DFT results

compound & symmetry & case & method & remark & γ$_{surf}$ [J m⁻²] \\
\hline
(100) Ga$_2$Ge$_2$As surface & I4$_1$/amd & - & r2SCAN & - & 0.87 \\
RbBiMo2O8 & P-3m1 & (10-11) surface & r2SCAN & - & 0.29 \\
(100) Cd$_5$Ga$_2$Sb$_2$S$_5$ surface & Imm2 & - & r²SCAN+rVV10 & - & 0.59 \\
bismuth titanium oxide (Bi$_2$TiO$_5$) & Cmc2$_1$ & (310) surface plane & r2SCAN & - & 0.63 \\
Fe3Pt & Pm-3n & (100) surface & r2SCAN & - & 2.20 \\
Ba2CaWO6 & I4/m & (112) surface & r²SCAN+U & - & 1.14 \\
Ru2Se3S & R-3 & (01-12) surface & r²SCAN+rVV10 & may be polar & 1.62 \\
(310) La$_2$SiP$_2$O$_2$ surface & Ibam & - & r2SCAN & - & 0.71 \\
Fe-Zn compound FeZn$_7$ & Fm-3m & (111) surface plane & r2SCAN & - & 0.80 \\
(0001) AgGe$_2$SbTe$_4$ surface & R-3m & - & r2SCAN & - & 0.20 \\
Os4AlSi3 & P4/mmm & (103) surface & PBEsol & - & 2.48 \\
lithium bismuth selenide (LiBiSe$_2$) & Fd-3m & (100) surface plane & r2SCAN & - & 0.30 \\